Calculated properties

Within BEEF-vdW on rescaled rev-vdW-DF2 geometries, inward N diffusion at Ir(100) (1.7 N atoms/nm², from its most stable site up to 2.15 Å deep to that 2.15 to 4.3 Å deep) (remark: not checked against measurements; the real surface reconstructs, unlike this one; the saddle leads to a state with a displaced host atom; not the effective barrier, as the route passes a lower minimum that would trap the atom) is found to have an energy of the saddle point relative to the starting site, without zero-point energy of 2.36 eV. Within r²SCAN+rVV10, a C atom (bonded to 2 H, O and C; one of 4 alike) of intact adsorbed Si(OEt)4 on pristine GaAs(110) (coverage 0.74 per nm²) is found to have a r(C-H) of 1.09 Å, a r(C-O) of 1.47 Å, a carbon–carbon bond length of 1.51 Å and a z − z(top heavy atom of the adsorbate-free surface) of 1.8 Å. A C atom occupying an O lattice site (C_O) in rutile tin dioxide (P42/mnm, No. 136) (charge -1, 1 unpaired electron, no free-carrier scattering, 1e20 defects/cm³) was studied in PBEsol (partly with r²SCAN force constants) + T-matrix and Boltzmann transport (remark: the same calculation in r2SCAN missed its lab check on dopants that give free carriers; leaves out scattering by the defect's spin or reorientation), where its average phonon-defect relaxation rate 1/τ at 1.5 THz, mass mismatch only equals 0.00091 ns⁻¹, its average phonon-defect relaxation rate 1/τ at 2 THz, mass mismatch only equals 0.0027 ns⁻¹, its average phonon-defect relaxation rate 1/τ at 3 THz, mass mismatch only equals 0.019 ns⁻¹, its average phonon-defect relaxation rate 1/τ at 4 THz, mass mismatch only equals 0.10 ns⁻¹, its average phonon-defect relaxation rate 1/τ at 6 THz, mass mismatch only equals 1.5 ns⁻¹ and its average phonon-defect relaxation rate 1/τ at 8 THz, mass mismatch only equals 11 ns⁻¹. Within r²SCAN+rVV10, a shorted capacitor of tetragonal (P4mm) BaTiO3 (001) between Ru(0001) electrodes (11 cation planes thick, ending in TiO2, hcp Ru strained to fit the film, abrupt single-domain model, at the interface that the polarization points toward) (remark: not checked against measurements) is found to have an areal density of contacts between barium in the film and ruthenium in the electrode of 3.2 per nm², a length of the shortest contact between barium in the film and ruthenium in the electrode of 4.21 Å and a ⟨d⟩ of Ba(film)–Ru(electrode) contacts of 4.23 Å. A surface Ti atom (bonded to 5 O, and to N of the adsorbate; 0.7 Å below the adsorbate-free surface's top heavy atom) beside intact adsorbed pyridine on bare anatase-phase TiO2 (101) substrate (coverage 0.86 per nm²) was studied in r²SCAN ΔSCF on r²SCAN+rVV10 geometries (remark: less sure for a transition metal in a compound), where its Ti 2p3/2 chemical shift referenced to the substrate's own Ti 2p3/2 line equals -0.01 eV, its Ti 2p3/2 CLS in the initial-state approximation, relative to the substrate peak equals -0.13 eV and its relaxation contribution to the Ti 2p3/2 chemical shift with respect to the substrate peak equals 0.12 eV. Within rev-vdW-DF2, SiH4 on Si-terminated TaSi2(10-12) with 7.9 Br atoms per nm² preadsorbed (1.53 nm² cell) (remark: the surface itself rearranges; it may split as it lands; the layer has a lower arrangement that the search missed; may include a further rebuilding of the surface) is found to have a Si–H bond length in the adsorbate of 1.49 Å. Within LAK on r²SCAN geometries, an In atom (bonded to 5 O; 3.97 Å from the defect) at interstitial H (charge +1; as a hydroxyl; nearest metals Zn at 2.4 Å, In at 2.5 Å, In at 2.6 Å, In at 2.7 Å and In at 3.0 Å) in amorphous In-Ga-Zn oxide (In:Ga:Zn = 5:1:6) (remark: such values missed their lab check, which had only other elements; a learned potential made the glass; the structure isn't a minimum in HSE06; the sign means little, as η is near 1) is found to have a ¹¹⁵In nuclear quadrupole coupling constant (C_Q) of 142 MHz. Within r²SCAN on HSE06 geometries, a defect pair of a F atom occupying an O lattice site and a Mg monovacancy (F_O–V_Mg) in rock-salt magnesium oxide (charge 0, spin 1/2, about C4v symmetry, nucleus: Mg with 6 O at 2.01 to 2.23 Å, 2.23 Å from the atom with the most spin) (remark: HSE06, which gave the structure, may spread the hole too far) is found to have an e²qQ/h for ²⁵Mg of 4.16 MHz and a site spin magnetisation (Voronoi-cell integration) of 0.005 electrons. An In atom (bonded to 6 O at 2.07 to 2.63 Å) in amorphous InZnO_x (In/Zn = 5/1) (defect-free, quenched sample 5) was studied in HSE06 on r²SCAN geometries (remark: such values missed their lab check, which had only other elements; a learned potential made the glass), where its ¹¹⁵In nuclear quadrupole coupling constant (C_Q) equals -212 MHz. Within r²SCAN + T-matrix and Boltzmann transport, Mn on Si's site in diamond cubic Si (Fd-3m) (charge +1, 2 unpaired electrons, no free-carrier scattering) (remark: this method missed its lab check on dopants that give free carriers; leaves out scattering by the defect's spin or reorientation) is found to have a critical defect density nc for a 10% loss of lattice thermal conductivity (LTC) at room temperature of 4.3e+18 per cm³ and a critical defect density nc for a 50% loss of lattice thermal conductivity (LTC) at room temperature of 8e+19 per cm³. Within rev-vdW-DF2, the reaction Si(CH3)(N(CH3)2)* → N(CH3)2* + SiCH3* on W(110) is found to have a Si–N distance in the transition state, breaking bond of 2.54 Å, a transition-state imaginary-mode wavenumber with immobile slab atoms, sign dropped of 195 1/cm, a q_ads(TS), net Bader charge of -0.49 e and a zero-point energy correction to the forward activation energy of -0.05 eV. Within PBEsol, the band of the scissor of CH2 bonded to C and two Ru (mixed with the antisymmetric deformation of CH3 bonded to C; one mode per cell) at the reacting site after the step ZnEt2 → ZnEt* + Et* on Ru(0001) with 0.25 ML of O in hcp hollows, (2×2) (1.0 nm² cell) (remark: such values missed their lab check in r2SCAN+rVV10; the product may have lower forms) is found to have a harmonic wavenumber of 1350 1/cm. Within r²SCAN, Ti on the Ni site at the (101) twin boundary in MnP-type NiSi (0.99 solute atoms per nm²) (remark: not checked against measurements; a lower structure may exist) is found to have a minimum E_seg with respect to an equivalent bulk NiSi site (negative if bound) of -1.37 eV. Within rev-vdW-DF2, the band of the O-H stretch of hydrogen-bonded OH bonded to Si (the lower in wavenumber of 2 such; one mode per cell) at the reacting site after the step O-H* + SiMe3(OEt) → O-SiMe2(OEt)* + CH4 on low-cristobalite SiO2(101) (single-silanol coverage: 4.9 nm⁻²) (1.6 nm² cell) (remark: such values missed their lab check in r2SCAN+rVV10; the product may have lower forms) is found to have a harmonic wavenumber of 3298 1/cm. Within TASK, a Si vacancy with added H near the interface of SiO2 on Si(001) (model 2) (2.7 Å into the Si from interface 1) (remark: one site in one model; one charge is only metastable; the same calculation in HSE06 missed its lab check) is found to have a thermodynamic transition level ε(+1/0) relative to the Si valence band maximum of -0.22 eV. Within r²SCAN, diffusion of the Al self-interstitial along the coincidence interface of RuAl(110) with Ti(0001) (matched at 10:18 surface cells, rotated by 5.3°, Ti strained by -2.2% and -4.2%) (remark: this method missed its lab check; an idealized interface; metastable, as the host can rebuild around the defect; the defect's lowest form includes an antisite, and might come apart) is found to have an energy of the defect at the boundary minus that of the same defect in bulk RuAl of -1.86 eV. An O atom (bonded to 2 In and 2 Zn at 1.98 to 2.21 Å) in amorphous InZnO_x (In/Zn = 1/5) (defect-free, quenched sample 5) was studied in HSE06 on r²SCAN geometries (remark: such values missed their lab check; a learned potential made the glass), where its electric quadrupole coupling constant C_Q of the O-17 nucleus equals 1.97 MHz. 2H-WSe2 (P63/mmc) with 6.25% of the Se atoms replaced by Sb (2.0×10²¹ cm⁻³) (bulk layered crystal, periodic array of neutral dopants, at the undoped r2SCAN+rVV10 lattice, no spin-orbit coupling) was studied in r²SCAN on r²SCAN+rVV10 geometries (remark: not checked against measurements), where its free holes per dopant equals 1. An O atom (bonded to 3 Al at 1.78 to 1.93 Å; 2.3 Å from the defect's centre; 4.3 Å into the amorphous Al2O3 from the interface) at an O vacancy (charge 0; 2.6 Å into the amorphous Al2O3 from the interface) in a stack of a-Al2O3/β-Ga2O3(-201) was studied in r²SCAN ΔSCF on HSE06 geometries (remark: atoms' shifts narrowly missed their lab check; one small model of the interface; the glass has partly ordered; includes this model's interface dipole), where its O 1s core-level shift (CLS) relative to the mean line inside the defect-free β-Ga2O3 equals -0.53 eV. Within RPBE at r²SCAN's lattice, P on Si's site next to a vacancy of Zr in ZrSiO4 (I41/amd) (charge -1, C1 symmetry, local vibrational mode: the highest of 3 found about its light atoms, mainly a stretch of O-P) (remark: its lab check passed, but had no case like this) is found to have a harmonic wavenumber of 1160 1/cm. An Al atom (bonded to 1 C at 2.17 Å, 5 Ti at 2.90 to 3.06 Å and 1 Hf at 3.33 Å; bonded to the added C; in the electrode's outer plane) at C on O's site (0.4 Å outside the electrode's outer plane) in a stack of amorphous HfO2 between Ti3AlC(001) electrodes was studied in LAK ΔSCF on r²SCAN geometries (remark: atoms' shifts narrowly missed their lab check; one small model of the interface; includes a wider rearrangement of the stack; atoms move off their sites; the stack's own moments are left out; the frozen core made Al's shifts 12% off in test molecules), where its ΔEB(Al 2p) relative to the electrode-interior average without the defect equals 0.41 eV. Within detailed balance with unit sticking on rev-vdW-DF2, the CH3CH2CH2CH3/Rh(100) adsorption system (remark: this method missed its lab check on binding energies) is found to have a log10 k_des(200 °C) in s⁻¹ of 9.8, a log10 k_des(300 °C) in s⁻¹ of 10.7 and a log10 k_des(400 °C) in s⁻¹ of 11.4. Within r²SCAN, a single interstitial In atom in a-Zr2Al2O7 (charge +3, mean over cells) (remark: a learned potential made the glass) is found to have an In Bader charge, initial configuration of migration of 1.98 e, a total magnetic moment in the initial state of migration of 0.0 μ_B, a minimum In–neighbour separation at the beginning of the migration path of 2.06 Å and an initial-state strain energy of the glass matrix for migration of 5.05 eV. Within rev-vdW-DF2, the reaction HCO* → CH* + O* on Al-terminated D023-ZrAl3(110) is found to have a C–O distance in the transition state, breaking bond of 1.80 Å, a transition-state imaginary-mode wavenumber with immobile slab atoms, sign dropped of 297 1/cm, a q_ads(TS), net Bader charge of -2.37 e and a zero-point energy correction to the forward activation energy of -0.07 eV. the Si–O bond-breaking reaction of the HF2⁻ anion with the hafnium silicate cluster SiF3-OHf(OH)3 in water (3 further explicit waters, etchant at 1 mol/L, an alternative to the lowest path found, associative path) was studied in PBE0-D3(BJ)/SMD//B3LYP-D4 (remark: this method missed its lab check; the metal has fewer neighbors than in many solids, so may react far more easily than its film; the metal may hold too few waters; forms with a further bridge, which can be much lower, were left out), where its Gibbs energy of activation at 25 °C taken as the largest increase from the reactants or any preceding minimum equals 51.5 kJ mol⁻¹. An O atom (neighbours Ga at 1.84 Å (which has 4 O), Zn at 2.04 Å (5 O), In at 2.15 Å (5 O), In at 2.50 Å (5 O); 2.38 Å from the defect) at an O vacancy with one H 4.3 Å away (charge +1; as H on metal; the missing O was bonded to 3 Ga and 1 Zn; the metals nearest to the vacant site are Ga at 2.1 Å, Zn at 2.2 Å, Ga at 2.4 Å, Ga at 2.5 Å and Ga at 3.1 Å) in low-density a-InGaZnO4 (ρ = 5.53 g/cm³) was studied in HSE06 on r²SCAN geometries (remark: such values missed their lab check; a learned potential made the glass; the structure isn't a minimum in HSE06), where its electric quadrupole coupling constant C_Q of the O-17 nucleus equals 3.76 MHz and its η (EFG) equals 0.70. Within binary-encounter-Bethe (BEB) theory on G0W0 levels//ωB97X-D3(BJ), gaseous AlMe3(NCMe) (name: (acetonitrile)trimethylaluminium) (remark: not checked against measurements) is found to have a total electron-impact ionization cross section at 10 eV of 0.380 Å², a total electron-impact ionization cross section at 12 eV of 1.20 Å², a total electron-impact ionization cross section at 15 eV of 3.70 Å², a total electron-impact ionization cross section at 20 eV of 8.34 Å², a total electron-impact ionization cross section at 30 eV of 14.9 Å² and a total electron-impact ionization cross section at 50 eV of 19.8 Å². the reaction Hf(CH3)2(Cp)* → Hf(CH3)(Cp)* + CH3* on Hf/N-terminated HfN(100) was studied in r²SCAN+rVV10//rev-vdW-DF2 (remark: this method puts whole depositions too far uphill), where its energy of reaction with all species adsorbed separately equals 0.11 eV. Within HSE06, a defect pair of a Mg atom occupying a Ga lattice site and a Zn atom occupying a Ga lattice site (Mg_Ga–Zn_Ga) in wurtzite gallium nitride (charge 0, spin 1, about Cs symmetry, nucleus: Mg with 4 N at 2.02 to 2.09 Å, part of the defect, 2.09 Å from the atom with the most spin) (remark: probably depends on the cell's size; the isotropic part lacks core polarization) is found to have a ²⁵Mg Fermi contact term a_iso of 2.79 MHz and an anisotropic ²⁵Mg hyperfine coupling constant b (A∥ = a + 2b) of -0.64 MHz. A defect pair of an Al atom occupying a Si lattice site and a B atom occupying a C lattice site (Al_Si–B_C) in 4H-silicon carbide (4H polytype, charge -1, spin 1/2, on the hexagonal site of Si and the quasi-cubic site of C, about Cs symmetry, nucleus: Al with 3 C at 1.96 Å and 1 B at 2.12 Å, part of the defect, 2.12 Å from the atom with the most spin) was studied in r²SCAN on HSE06 geometries, where its ²⁷Al CQ equals 10.1 MHz and its site spin magnetisation (Voronoi-cell integration) equals 0.142 electrons. Within HSE06 on r²SCAN geometries, an O atom (bonded to 2 In and 1 Ga at 1.89 to 2.13 Å) in amorphous InGaO_x (In/Ga = 1/2) (defect-free, quenched sample 5) (remark: such values missed their lab check; a learned potential made the glass) is found to have an electric quadrupole coupling constant C_Q of the O-17 nucleus of 4.52 MHz. MoSSe bilayer sliding from AbA BcB to AbA CaC stacking, lower layer S-Mo-Se and upper layer Se-Mo-S from the bottom (at +4% biaxial strain, sites lettered from the bottom, anions in capitals) was studied in optB86b-vdW (remark: not checked against measurements), where its in-plane lattice parameter a constrained to the monolayer value with the stated strain applied equals 3.354 Å, its change in the electrostatic potential offset (upper vacuum plateau minus lower) equals 107.6 mV, its switchable out-of-plane polarization P_2D (half the absolute change in dipole per area) equals 0.476 pC/m, its monolayer 2D elastic constant C11 equals 94.4 N/m and its monolayer 2D elastic constant C12 equals 22.3 N/m.